Simulation summary

When Gd₂Ta₂O₅N₂ in I4₁22 is calculated with DFT (r2SCAN), the magnetization M is 0.00 μ_B/atom.
When Zr₂Nb₂C₃O in R3̄m is calculated with DFT (r2SCAN), the volume is 11.9 A^3/atom.
When Ni2Zr3S6 in P31m is calculated with r²SCAN+rVV10, the density is 4.84 g/cc, the energy above the convex hull of competing phases is -4 meV atom⁻¹ and the cohesive energy is 5.72 eV atom⁻¹.
We ran r²SCAN+U on LiWOF₄ in P4/n (remark: the magnetic order is undecided) and found that its magnetization M is 0.00 μ_B/atom.